PBEsol run on Ta₃NbC₂N₂ (#187), neutral niobium vacancy, relative to the pure elements, supercell of 32 atoms finished: formation energy = 4.95 eV
PBEsol run on Sr₂Pt₆BP (#166), neutral strontium vacancy, relative to the pure elements, supercell of 30 atoms finished: formation energy = 4.06 eV
PBEsol run on SrPdSb (#109), neutral strontium vacancy, relative to the pure elements, supercell of 30 atoms finished: formation energy = 3.96 eV
r²SCAN+SOC run on NbPdCu₄ (#216), neutral copper vacancy, relative to the pure elements, supercell of 24 atoms (remark: doubtful: it includes the strain energy of another functional's geometry) finished: formation energy = 0.89 eV
SevenNet-l3i5+D3(BJ) (machine-learned potential) run on potassium hexafluorouranate(IV) (#189), neutral hydrogen interstitial, relative to the pure elements, supercell of 27 atoms finished: formation energy = 1.17 eV
MS2 run on HfW₂C₂ (#166), neutral tungsten interstitial, relative to the pure elements, supercell of 35 atoms (remark: doubtful: it includes the strain energy of another functional's geometry) finished: formation energy = 5.89 eV
PBEsol run on RhPoBr, neutral rhodium vacancy in a sheet, relative to the pure elements, supercell of 36 atoms finished: formation energy = 1.30 eV
PET-OMAD-S (machine-learned potential) run on In4GaBAs6 (P1), neutral As vacancy (site 5 of 6), 36-atom cell, from the pure elements finished: formation energy = 1.45 eV
r²SCAN+SOC run on SrLa3Ti4O12 (Pmm2), neutral La vacancy (site 1 of 3), 40-atom cell, from the pure elements finished: formation energy = 2.53 eV
r2SCAN run on In₇GaAs₇Sb (#8), neutral arsenic vacancy (site 4 of 5), relative to the pure elements, supercell of 32 atoms finished: formation energy = 2.81 eV
MACE-MPA-0 (machine-learned potential) run on MnBiS₂Cl (#62), neutral bismuth on the manganese site, relative to the pure elements, supercell of 40 atoms (remark: not the ground state) finished: formation energy = 0.93 eV
HSE06 run on W₂MoGe₂Si₄ (#107), neutral tungsten on the molybdenum site, relative to the pure elements, supercell of 36 atoms (remark: doubtful: it includes the strain energy of another functional's geometry) finished: formation energy = 0.61 eV
TM run on Sc₂GeSe₄ (#160), neutral selenium vacancy (site 1 of 4), relative to the pure elements, supercell of 28 atoms (remark: doubtful: it includes the strain energy of another functional's geometry) finished: formation energy = 2.43 eV
HSE06 run on In₅AlP₅As (#6), neutral indium vacancy (site 1 of 5), relative to the pure elements, supercell of 24 atoms (remark: doubtful: it includes the strain energy of another functional's geometry) finished: formation energy = 3.87 eV
LDA run on Mg2Cd2HgTe5 (C2), neutral Hg-on-Cd antisite, 30-atom cell, from the pure elements (remark: doubtful: it includes the strain energy of another functional's geometry) finished: formation energy = 0.48 eV
HSE06 run on Cs2Sr2AsBi (P4mm), neutral As interstitial, 24-atom cell, from the pure elements finished: formation energy = 0.29 eV